Computed values

Stillinger-Weber (force field) run on ZnTe (F4̄3m, cubic), +1.2% (001) biaxial strain finished: lowest zone-centre optic mode frequency (negative when imaginary) = 275.8 cm⁻¹
DFT-PBEsol run on TaNbO₄ (Cmmm, orthorhombic) finished: lowest zone-centre optic mode frequency (negative when imaginary) = 103.0 cm⁻¹
DFT-PBE run on Sc₂InAlN₄ (C2/m, monoclinic), +2.4% uniaxial strain parallel to [100] finished: lowest zone-centre optic mode frequency (negative when imaginary) = 128.0 cm⁻¹
DFT-PBE run on BaS2 (C2/c), +6.75% shear strain between [100] and [010] finished: lowest zone-centre optic mode frequency (negative when imaginary) = 64.48 cm⁻¹
rigid-ion Morse (force field) run on spinel ZnCr₂O₄ (remark: not the ground state) finished: lowest zone-centre optic mode frequency (negative when imaginary) = 161.2 cm⁻¹
PET-OMat-S (machine-learned potential) run on In2PSb (P-4m2) finished: lowest zone-centre optic mode frequency (negative when imaginary) = 51.14 cm⁻¹
MACE-MPA-0 (machine-learned potential) run on Sc5NiSb3 (P63/mcm) finished: lowest zone-centre optic mode frequency (negative when imaginary) = -38.38 cm⁻¹
DFT-PBE run on YPtSb (F-43m), -2% biaxial strain in the (001) plane finished: lowest zone-centre optic mode frequency (negative when imaginary) = 126.4 cm⁻¹
SevenNet-l3i5 (machine-learned potential) run on Zr₂Ni₈AgGa (R3m, rhombohedral) finished: lowest zone-centre optic mode frequency (negative when imaginary) = 47.15 cm⁻¹
PET-MAD-S 1.6 (machine-learned potential) run on SiGe (P3m1, trigonal) finished: lowest zone-centre optic mode frequency (negative when imaginary) = 62.32 cm⁻¹
DFT-PBEsol run on PdP₂ (C2/c, monoclinic), +0.5% (001) biaxial strain finished: lowest zone-centre optic mode frequency (negative when imaginary) = 119.6 cm⁻¹
PET-OMAD-S+D3(BJ) (machine-learned potential) run on Hf₃ZrS₅Se₃ (Pm, monoclinic) finished: lowest zone-centre optic mode frequency (negative when imaginary) = 33.57 cm⁻¹
SevenNet-0 (machine-learned potential) run on SnSi₂Ge₃ (Imm2, orthorhombic), -0.5% uniaxial strain parallel to [001] finished: lowest zone-centre optic mode frequency (negative when imaginary) = 66.33 cm⁻¹
SevenNet-l3i5 (machine-learned potential) run on NbAs2 (I4/mmm), on the lattice of NbSi2 finished: lowest zone-centre optic mode frequency (negative when imaginary) = 174.1 cm⁻¹
DFT-PBEsol run on MgZnSe₂ (R3̄m, rhombohedral) finished: lowest zone-centre optic mode frequency (negative when imaginary) = 64.76 cm⁻¹
RPBE run on CuBiF₄ (Cmmm, orthorhombic) (remark: doubtful: it relaxed to a cell whose proportions differ from the given one's by over 8%) finished: lowest zone-centre optic mode frequency (negative when imaginary) = -79.42 cm⁻¹
PET-OMAD-S+D3(BJ) (machine-learned potential) run on CdZnSSe (P3m1, trigonal) finished: lowest zone-centre optic mode frequency (negative when imaginary) = 42.67 cm⁻¹
PET-MAD-S 1.6 (machine-learned potential) run on CdHgSSe (R3m, rhombohedral), -3% (0001) biaxial strain, out-of-plane dimension fixed finished: lowest zone-centre optic mode frequency (negative when imaginary) = 19.69 cm⁻¹
DFT-PBE run on InAlAsSb (R3m, rhombohedral), -2.4% (0001) biaxial strain finished: lowest zone-centre optic mode frequency (negative when imaginary) = 45.53 cm⁻¹
rigid-ion Morse (force field) run on BaSrTi₂O₆ (P4mm, tetragonal) (remark: doubtful) finished: lowest zone-centre optic mode frequency (negative when imaginary) = 117.5 cm⁻¹
GFN1-xTB (tight binding) run on wurtzite BP, +0.5% (0001) biaxial strain finished: lowest zone-centre optic mode frequency (negative when imaginary) = 191.5 cm⁻¹
SevenNet-0 (machine-learned potential) run on MgYAuPb (F-43m), +2% biaxial strain in the (001) plane, other dimensions held finished: lowest zone-centre optic mode frequency (negative when imaginary) = 40.97 cm⁻¹
MACE-MPA-0 (machine-learned potential) run on MnCo4 (R-3m) finished: lowest zone-centre optic mode frequency (negative when imaginary) = 79.93 cm⁻¹
MEAM (force field) run on B1 TiC, +2% uniaxial strain parallel to [001] finished: lowest zone-centre optic mode frequency (negative when imaginary) = 658.0 cm⁻¹